Formula & Space group & System & Functional & Remark & Result \\
\hline
Cu interstitial in a-ZrO2 & - & EF at midgap & r2SCAN+rVV10 on r2SCAN geometries & not checked against measurements; a learned potential made the glass & most stable charge state 1 e \\
surface reaction SiCl2OC(CH3)(CHC(CH3)(O))(ads) → acac(ads) + SiCl2(ads) on MnP-type RhSi(011) with Si termination (lattice parameters b < a < c) & - & acac: acetylacetonate & r2SCAN+rVV10//rev-vdW-DF2 & not checked against measurements & energy of reaction with all species adsorbed separately 0.38 eV \\
one Mg atom replacing one Al atom 5.3 Å under the Al-terminated (110) face of Al3Ta & - & - & rev-vdW-DF2 & this method missed its lab check on pure metals & substitutional formation energy E_form (Mg supplied by solid magnesium, Al removed to solid aluminum) 0.95 eV \\
bare NiSi (010) substrate (Pnma axes, b < a, c) & - & surface Si atom (bonded to 4 Ni and Si, and to N of the adsorbate; 0.1 Å above the adsorbate-free surface's top heavy atom) beside adsorbed atomic N, areal coverage of 0.89 per square nanometer & r2SCAN+rVV10 & the thin slab distorts; the surface is metastable, as it has a lower form & distance from Si to its nearest bonded Ni neighbour 2.26 Å; Si-Ni bond length (max) 2.43 Å; d_Si-Si 2.62 Å; Si–N bond length to the adsorbate 1.75 Å \\
dissociation of adsorbed CNH2 into adsorbed CNH and H on the Co/Si-terminated CoSi(100) surface & - & - & harmonic transition-state theory on rev-vdW-DF2 & this method missed its lab check on barriers & log10(k1/s⁻¹), forward step, T = 200 °C 7.0; log10(k1/s⁻¹), forward step, T = 300 °C 8.1; log10(k1/s⁻¹), forward step, T = 400 °C 8.9; log10 of the reverse rate constant in s⁻¹ at 300 °C, per site at unit coverages 3.7 \\
rock salt-type Al0.75Sc0.25N:Lu (4.17% of cations) & - & unstressed, disorder represented by a single Al34Sc12Lu2N48 quasirandom cell & DFT (LDA) & the same calculation in HSE06 missed its lab check & calculated band gap Eg (counting any defect levels) 1.21 eV \\
elementary step cyclo[C(CF3)CHC(CF3)OSiHO]* → cyclo[C(CF3)CHC(CF3)OSiO]* + H* on the Ir(211) surface & - & - & harmonic transition-state theory on RPBE//rev-vdW-DF2 & the saddle is mainly another motion than the bond's breaking & log10(k1/s⁻¹), forward step, T = 200 °C 8.3; log10(k1/s⁻¹), forward step, T = 300 °C 9.1; log10(k1/s⁻¹), forward step, T = 400 °C 9.7; log10 of the reverse rate constant in s⁻¹ at 300 °C, per site at unit coverages 3.1 \\
hydroxyl-covered monoclinic HfO2(-111) with OH densities of 2.3 nm⁻² (terminal) and 2.3 nm⁻² (bridging) & - & C atom (in C9H17HfN2O3; bonded to 3 H and N; one of 3 alike) of the adsorbed product of the step O-Hf(C5H5)(NMe2)2* + O3 → O-Hf(C5H5)(NMe2)(NMeCH2-OOOH)* (earlier: HfCp(NMe2)3 binds at O-H and loses NMe2 as HNMe2), areal coverage of 0.76 per square nanometer & PBEsol ΔSCF on r2SCAN+rVV10 geometries & its lab check passed, but had no case like this; the product may have lower forms & C 1s binding energy (referenced to the vacuum level of the adsorbate-free surface, calibrated to one measured line) 290.19 eV \\
gas-phase dissociative ionization e⁻ + IrCp(CO)(OH2) → IrCp(CO) + H2O⁺ + 2 e⁻ & - & - & B2GP-PLYP-D3(BJ)//ωB97X-D3(BJ) & not checked against measurements; a ground state's spin is unsure & 0 K thermochemical threshold energy 13.47 eV \\
IGZO & P2/m, No. 10 & Co_i diffusion, with its cations ordered, path: the lowest for long-range travel along one line, charge +2 & DFT-r2SCAN & a rival form or path lies close; the supercell may bias an open shell's anisotropy; not checked against measurements & dE_m/dε for in-plane biaxial strain, (001) plane (ε > 0 in tension) -78 meV/%; slope of the hopping barrier versus tensile strain for uniaxial loading along [100] -49 meV/% \\
(111) fcc Rh/(0001) C40 TaSi2 heterojunction & - & bottom layer first, 3 lower to 1 upper surface cells, strain at most 1.3%, close-packed rows parallel & r2SCAN + Landauer transport & this method missed its lab check on sharp joins of pure metals; an idealized interface; it has moments that may be an artifact & areal resistance 2.34 fΩ m²; R̄ (incident from bottom Rh) 88.6 %; average reflection probability of electrons arriving from the overlying TaSi2 27.7 %; specific Landauer conductance (per unit area) 0.2483 ×10¹⁵ S/m² \\
zinc blende gallium phosphide & F-43m, No. 216 & C_i diffusion, path: the lowest for long-range travel, charge 0 & DFT-HSE06 & not checked against measurements & diffusion barrier 0.94 eV; migration volume (positive if pressure raises the barrier) -0.3 Å³; strain derivative of the migration barrier for biaxial strain in the (001) plane (tensile positive), minimum over orientations -116 meV/%; dE_m/dε for in-plane biaxial strain, (001) plane (ε > 0 in tension, max. over orientations) 100 meV/%; lowest (signed) strain coefficient of the migration energy among orientations, under uniaxial tension along [110] -82 meV/%; maximum strain derivative of the migration barrier over orientations, uniaxial stress along [110] (tensile strain positive) 77 meV/% \\
H2 adsorbed on Si-terminated tetragonal MoSi2(112) precovered with 12.1 Si per nm² & - & 1.24 nm² cell & rev-vdW-DF2 & - & H–H bond distance in the adsorbate 0.75 Å \\
a-InGaZnO (In:Ga:Zn = 1:3:2) & - & Zn atom (bonded to 4 O; to 5 O without the defect; 2.28 Å from the defect) at an O vacancy (charge 0; the missing O was bonded to 1 In, 1 Ga and 2 Zn; nearest metals Ga at 1.5 Å, Zn at 1.5 Å, Zn at 2.3 Å, In at 2.7 Å and Ga at 3.4 Å) & HSE06 on r2SCAN geometries & such values missed their lab check; a learned potential made the glass & C_Q(⁶⁷Zn) 27.4 MHz \\
CH3F(ads) on NiAl(110) with Al/Ni termination & - & - & detailed balance with unit sticking on rev-vdW-DF2 & this method missed its lab check on binding energies & log10(k_des/s⁻¹) at 200 °C 12.4; log10(k_des/s⁻¹) at 300 °C 12.6; log10(k_des/s⁻¹) at 400 °C 12.8 \\
amorphous In-Ga-Zn oxide (In:Ga:Zn = 4:2:3) & - & O atom (bonded to 2 In and 1 Ga; 3.41 Å from the defect) at an O vacancy holding one H (charge +1; as H on metal; the missing O was bonded to 2 In and 1 Ga; nearest metals Ga at 1.6 Å, In at 2.1 Å, In at 2.9 Å, In at 3.1 Å and Ga at 3.2 Å) & HSE06 on r2SCAN geometries & such values missed their lab check; a learned potential made the glass & oxygen-17 quadrupolar coupling C_Q 5.87 MHz \\
LuNi4B & P6/mmm & r2SCAN structure & r2SCAN + Boltzmann transport with a constant mean free path & this method missed its lab check; the bands' parts of the mean Hall coefficient nearly cancel, so unequal scattering could change even its sign; so anisotropic that a polycrystal's value can lie far from the mean & apparent carrier concentration from the magnitude of the mean Hall coefficient at 295 K 36.7 ×10²² cm⁻³; Hall mobility μH at 295 K per nanometer of mean free path 0.114 cm² V⁻¹ s⁻¹ \\
P-substituted Si3Ge (P-4m2 host, 2.08% P occupancy of the Ge sites, 2.5×10²⁰ dopants per cm³) & - & ordered alloy, neutral dopants in a periodic supercell, undoped r2SCAN lattice parameters, without SOC & LAK on r2SCAN geometries & not checked against measurements & penetration of the Fermi level into the rigid conduction band of the undoped host filled with as many electrons 0.226 eV; density of states at the Fermi energy for a rigid-band model of the pristine host with equal electron density 2.7e+21 per eV per cm³ \\
a-Al2O3 with an OH site density of 7.2 sites/nm² & - & Mo(CO)6 adsorbed on a full inhibitor layer of benzenethiol (bound by PhSH + OH* → C6H5S* + H2O; 2.7 per nm²), less one molecule per cell,, 1.11 nm² of surface per supercell & rev-vdW-DF2//r2SCAN+rVV10 & not checked against measurements; a better pose may have been missed; one patch of a glass that a learned potential made; the slab has a lower form & molecular adsorption energy (negative if bound) -0.56 eV \\
W on the Si site at the Σ11 (113)[1-10] symmetric tilt grain boundary in fluorite CoSi2 & - & substitutional at the most open Si site, one solute per 0.94 nm² & DFT-r2SCAN & not checked against measurements; the solute relaxes over 1 Å off that site & solute binding energy relative to a substitutional site in bulk CoSi2, negative if bound 0.89 eV \\
a single Co adatom on Co(0001) with Ta in a quarter of its top layer & - & - & RPBE & the added element's arrangement is assumed & nearest-neighbour distance to Co at the saddle point for the most facile hop 2.17 Å; perpendicular height at the transition state for the most favourable hop, referenced to the clean surface's highest atom 1.68 Å; Bader charge at the saddle point for the most favorable hop -0.06 e; adatom spin moment magnitude (Hirshfeld) at the lowest-barrier hopping saddle point 1.84 Bohr magnetons \\
sinoite (disilicon dinitride oxide) & - & Ni-on-Si substitution & DD-RSH-CAM & this method missed its lab check on levels & 0–0 transition energy for hole capture starting from charge state -2 4.10 eV; Franck-Condon shift dFC for capture of a hole by a center of charge -2 1.11 eV; average phonon energy for hole capture in charge state -2 100 meV; lower bound to the Huang-Rhys S factor for hole capture at a centre in charge state -2 11.1; classical activation energy for non-radiative capture of a hole by the defect with charge -2 2.03 eV; emission maximum assuming radiative hole capture by a center of charge -2 3.00 eV \\
benzotriazole adsorbed on Si(100)-(2×1), with one Cl on each dimer atom & - & coverage 0.85 per nm², intact & ωB97M-V//r2SCAN+rVV10 & not checked against measurements & adsorption energy E_ads (negative = exothermic) -0.47 eV \\
single Pd atom on free-standing graphene with a V4 pore formed by removing a C atom together with its three nearest neighbours, 6 rim atoms each capped by one H & - & at its landing site & r2SCAN+rVV10 & - & atoms-in-molecules (AIM) charge on Pd 0.23 e; Hirshfeld spin population of Pd, N↑ − N↓ 0.00 Bohr magnetons; total magnetisation 0 Bohr magnetons; nearest-neighbor Pd–C distance 2.05 Å \\